DFT results

V₆Ti₂C₄AsP₃ in Cm by PBEsol → V/N 11 A^3/atom
Zn₃CdGeO₆ in R3m by PBEsol → V/N 12 A^3/atom
AlGa₂PAs₂ in P3m1, at 3 GPa by PBEsol → V/N 21 A^3/atom
AlGa₅N₄P₂ in R3 by rMS-RPBEl → V/N 14 A^3/atom
Cu₂CaSrAs₂ in P3̄m1, +0.75% uniaxial strain along [0001] by PBEsol → V/N 21 A^3/atom
YB in Cmcm by HISS → V/N 18 A^3/atom
Sc₄As₃N in Pm3̄m by PET-OMat-S (machine-learned potential) → V/N 19 A^3/atom
BiCu₂YO₂Se₂ in Cmm2 by r²SCAN → V/N 17 A^3/atom